Q: What does r2SCAN+rVV10 give for rhombohedral Y<sub>2</sub>GeAs (R-3m, no. 166)?
A: The incompressibility is 76 GPa.

Task: estimate the r2SCAN result for GaTiTaO6 (P42nm).
Answer: density 6.80 g cm⁻³, E<sub>hull</sub> (compound itself excluded from the hull) 23 meV/atom and atomisation energy per atom 6.46 eV per atom

Task: estimate the r2SCAN+rVV10 result for tetragonal TlCa<sub>4</sub>O<sub>5</sub> (I4/m, no. 87).
Answer: smallest principal value of ħω_p 0.41 eV, E<sub>p</sub>,mid/E<sub>p</sub>,max of the three principal plasma energies 0.11, flat-surface absorptance averaged over the solar spectrum 75 %, visible light transmittance of a film 10 nm thick 89 %, plasmonic FOM (−Re ε/Im ε) at 633 nm 0.00 and R(633 nm) 12 %

Task: estimate the Boltzmann equation in r2SCAN result for UWO5 (P2221).
Answer: relative coherence contribution to the lattice thermal conductivity at 300 K (BTE, r2SCAN) 3.30 % and r2SCAN average phonon linewidth-to-frequency ratio at 300 K 1.7 %

Task: estimate the r2SCAN, Reuss's bound at 300 K result for chalcopyrite MgSiAs2 (I-42d).
Answer: B<sub>R</sub> (300 K, r2SCAN) 63.5 GPa

Task: estimate the r2SCAN result for monoclinic Pd<sub>6</sub>CuTe (C2/m, no. 12).
Answer: density 11.21 g cm⁻³, E<sub>hull</sub> (compound itself excluded from the hull) 31 meV/atom, atomisation energy per atom 4.00 eV per atom and total density of states (TDOS) at E<sub>F</sub> 0.42 per eV per atom

Task: estimate the r2SCAN result for tetragonal Sc<sub>5</sub>Bi<sub>4</sub>Se (I4/mmm, no. 139).
Answer: mean atomic volume 25.9 Å³/atom

Q: What does r2SCAN with the coupling to phonons give for tetragonal Mg<sub>2</sub>Ga<sub>5</sub> (I4/mmm, no. 139)?
A: The r2SCAN Sommerfeld coefficient is 4.67 mJ/(mol K²).

Q: What does an optimally tuned hybrid (PBE-based) give for AgInS2 (Pna21)?
A: The tuned percentage of short-range HF exchange is 26.5 % and the Wannier spread Ω of the orbital used for tuning is 2.15 Å².

Task: estimate the r2SCANh result for BaNb6O16 (Amm2).
Answer: E<sub>f</sub> -2.97 eV per atom

Task: estimate the r2SCAN+rVV10 result for orthorhombic Hf<sub>2</sub>ZnN (Cmcm, no. 63).
Answer: G 110 GPa and tensile modulus 272 GPa

Task: estimate the r2SCAN result for spinel ZnCo<sub>2</sub>S<sub>4</sub>.
Answer: G 63 GPa and tensile modulus 160 GPa

Q: What does r2SCAN give for the (100) face of monoclinic Fe<sub>8</sub>In<sub>2</sub>Si (C2/m, no. 12)?
A: The electron work function is 4.25 eV.

Task: estimate the r2SCAN+U result for Y2CrSbO7 (Imma).
Answer: E<sub>f</sub> -2.97 eV per atom

Q: What does AMSET without the carriers' screening of phonons (r2SCAN's bands fitted to HSE06's, with spin-orbit coupling) give for tetragonal ordered Mg<sub>0.25</sub>Zn<sub>0.75</sub>Se (I-42m, no. 121)?
A: The electron mobility at 600 K (AMSET) is 114 cm²/Vs, the (S²σ)_max (n-type, T = 600 K, AMSET) is 3.8 μW/(cm K²), the S (AMSET, n<sub>e</sub> = 10¹⁹ cm⁻³, T = 600 K) is -166 μV K⁻¹, the zT_max (n-type, 600 K, assumed κ<sub>lat</sub>) is 0.19, the μ<sub>e</sub> (AMSET, 600 K, second-best axis) is 111 cm²/Vs and the 1/τ<sub>POP</sub> (electrons, pure crystal, 600 K) is 88.8 per ps.

Task: estimate the r2SCAN+rVV10 result for the (114) face of tetragonal BaCdBi<sub>2</sub> (I4/mmm, no. 139).
Answer: surface energy σ 0.64 J/m2

Q: What does PBEsol give for orthorhombic Sr<sub>7</sub>In<sub>3</sub>N<sub>2</sub> (Cmmm, no. 65)?
A: The mean atomic volume is 29.0 Å³/atom.

Q: What does r2SCAN give for orthorhombic Hf<sub>2</sub>NbMn<sub>3</sub> (Amm2, no. 38)?
A: The mean atomic volume is 16.9 Å³/atom.

Task: estimate the r2SCAN+rVV10 with the gap of HSE06, with independent particles result for trigonal Bi<sub>2</sub>Ge<sub>2</sub>S<sub>5</sub> (P-3m1, no. 164).
Answer: film extinction coefficient at 193 nm 1.92 and film refractive index at 193 nm 0.82

Task: estimate the r2SCAN+rVV10 result for Ca3YSe4 (Cmmm).
Answer: smallest principal value of ħω_p 3.21 eV, E<sub>p</sub>,mid/E<sub>p</sub>,max of the three principal plasma energies 0.92, flat-surface absorptance averaged over the solar spectrum 69 %, visible light transmittance of a film 10 nm thick 93 %, plasmonic FOM (−Re ε/Im ε) at 633 nm 0.00 and R(633 nm) 7 %

Task: estimate the HSE06 result for rhombohedral CaTi(BO<sub>3</sub>)<sub>2</sub> (R-3, no. 148) (temperature: 300).
Answer: maximum directional lattice thermal conductivity κ<sub>lat</sub> at T = 300 K (BTE with HSE06 force constants) 9.77 W/m·K, average isotopically pure lattice thermal conductivity at 300 K (BTE, HSE06) 8.60 W/m·K, relative weight of the four-phonon channel in the scattering of phonons that carry heat, from HSE06-based Boltzmann transport at 300 K 5.2 %, Λ at κ<sub>cum</sub>/κ<sub>L</sub> = 0.5 (HSE06 phonon BTE, 300 K) 21.6 nm, aa component of the lattice thermal conductivity tensor at 300 K (phonon Boltzmann equation, DFT-HSE06) 9.77 W/m·K and lattice contribution to the thermal conductivity along b at 300 K (Boltzmann transport, HSE06 hybrid functional) 9.77 W/m·K

Q: What does r2SCAN give for the (201) face of orthorhombic BiInTe (Pnma, no. 62) (remark: may be polar)?
A: The surface energy σ is 0.38 J/m2.

Task: estimate the Boltzmann transport at a constant relaxation time (r2SCAN's bands fitted to HSE06's, with spin-orbit coupling) result for rhombohedral ordered ZnSe<sub>0.75</sub>S<sub>0.25</sub> (R3m, no. 160) (temperature: 600, bands: hse06, doping: 19).
Answer: p-type Seebeck coefficient S (10¹⁹ cm⁻³, 600 K, CRTA) 357 μV K⁻¹, hole conductivity effective mass at 600 K and a carrier concentration of 10¹⁹ cm⁻³ 0.80 m0, N<sub>v</sub>*K* (p-type, 10¹⁹ cm⁻³, 600 K) 1.0, maximum p-type power factor at 600 K (τ = 10 fs) 11.7 μW/(cm K²), best-axis power factor S²σ at optimal hole doping at 600 K for a relaxation time of 10 fs 14.9 μW/(cm K²) and p-type power factor anisotropy at 600 K (best-axis peak over worst-axis value at the same doping) 2.9

Q: What does HSE06 give for K3InP2 (Ibam)?
A: The mean atomic volume is 31.7 Å³/atom.

Q: What does r2SCAN give for the (110) face of triclinic RbMnO<sub>2</sub> (P-1, no. 2)?
A: The surface energy σ is 0.40 J/m2.

Task: estimate the r2SCAN+rVV10 result for rhombohedral Rb<sub>3</sub>Ag<sub>3</sub>As<sub>2</sub> (R-3m, no. 166).
Answer: density 5.20 g cm⁻³, E<sub>hull</sub> (compound itself excluded from the hull) -40 meV/atom and atomisation energy per atom 2.68 eV per atom

Task: estimate the AMSET without the carriers' screening of phonons (r2SCAN's bands fitted to HSE06's, with spin-orbit coupling) result for trigonal ordered Mg<sub>0.2</sub>Zn<sub>0.8</sub>Se (P3m1, no. 156).
Answer: ratio of POP to total scattering rate for electrons in the pristine crystal at T = 900 K 96 %, ratio of the maximum n-type power factor along the best axis to the worst-axis power factor at the same carrier concentration (AMSET, 900 K) 3.0, (S²σ)_max along the best-performing axis (n-type, T = 900 K, AMSET) 4.9 μW/(cm K²), electron conductivity σ<sub>n</sub> at 900 K (10¹⁹ electrons/cm³, AMSET) 83 S/cm and electron drift mobility μ computed using AMSET at a carrier density of 10¹⁹ cm⁻³ and 900 K 52 cm²/Vs

Task: estimate the DD-r2SCANH with spin-orbit coupling result for LiScSeS (R3m).
Answer: E<sub>g</sub>^dir − E<sub>g</sub> (DD-r2SCANH) 0.97 eV

Task: estimate the r2SCANh result for paraelectric SrBi<sub>2</sub>Ta<sub>2</sub>O<sub>9</sub> (I4/mmm, no. 139).
Answer: E<sub>f</sub> -2.57 eV per atom

Task: estimate the perturbation theory (r2SCAN) result for monoclinic Sr<sub>2</sub>GeO<sub>4</sub> (P2<sub>1</sub>/c, no. 14).
Answer: high-frequency dielectric constant used as input to AMSET 3.2

Task: estimate the Boltzmann equation in r2SCAN result for Ag2ZnSiS4 (Pc).
Answer: relative coherence contribution to the lattice thermal conductivity at 300 K (BTE, r2SCAN) 20.97 %, lattice thermal conductivity anisotropy ratio κ<sub>max</sub>/κ<sub>min</sub> at 300 K (BTE, r2SCAN) 1.10, smallest principal value of the lattice thermal conductivity tensor at 300 K from the Boltzmann transport equation with r²SCAN 0.59 W/m·K, mean phonon Γ/ω at 300 K (r2SCAN BTE) 4.20 % and isotropic average of the lattice thermal conductivity at 300 K at the r2SCAN level 0.61 W/m·K

Q: What does r2SCAN give for the (100) face of orthorhombic ordered Cd<sub>0.8</sub>Zn<sub>0.2</sub>O (Cmc2<sub>1</sub>, no. 36)?
A: The surface energy σ is 0.99 J/m2.